Calculated properties

With rev-vdW-DF2, we obtain for gaseous C17H45GeN3Si4 (SMILES CC(C)(C)C1=[N+]([Si](C)(C)C)[Ge-]([N]([Si](C)(C)C)[Si](C)(C)C)[N]1[Si](C)(C)C) (from the crystal with space group P21/c, 4 formula units per primitive cell) a dipole moment of 3.15 D, a mean Ge-N bond length of 2.028 Å, a mean Si-N bond length of 1.755 Å and a mean Si-C bond length of 1.885 Å.
Calculations on the Mn–Rb pair (neutral atoms, isolated) (lowest state found, positive when the dipole vector (− to +) points toward Rb) with scalar-relativistic r²SCAN yield a dipole moment (2 Å apart) of 5.61 D, a dipole moment (2.2 Å apart) of 5.77 D, a dipole moment (2.4 Å apart) of 5.96 D, a dipole moment (2.6 Å apart) of 6.17 D, a dipole moment (2.8 Å apart) of 6.41 D and a dipole moment (3 Å apart) of 6.67 D.
With ωB97M-V without VV10//ωB97X-D3(BJ), we obtain for gaseous Te(tBu)2 (name: bis(tert-butyl)tellurium) a dipole moment of 1.41 D.
Calculations on gaseous Pt(C2H5)Cl2I(CO)2 with ωB97X-D3(BJ) yield a dipole moment of 3.90 D.
Calculations on an isolated pair of neutral Rb and Mo atoms (lowest electronic state found, positive if the Mo end is positive) with scalar-relativistic r²SCAN yield a dipole moment (0.8 Å apart) of -0.39 D, a dipole moment (0.9 Å apart) of -0.42 D, a dipole moment (1 Å apart) of -0.92 D, a dipole moment (1.1 Å apart) of -0.40 D, a dipole moment (1.2 Å apart) of 0.08 D and a dipole moment (1.3 Å apart) of 0.13 D.
With ωB97X-D3(BJ), we obtain for gaseous Nb(SiH3)(CH3)3Cl a dipole moment of 1.83 D.
With ωB97M-V without VV10//ωB97X-D3(BJ), we obtain for gaseous CoCp(CO)(NH3) (name: ammine(carbonyl)(cyclopentadienyl)cobalt) (remark: a ground state's spin is unsure) a dipole moment of 4.93 D.
With ωB97M-V without VV10//ωB97X-D3(BJ), we obtain for gaseous ReO2Cl (name: chlorodioxorhenium) a dipole moment of 2.07 D.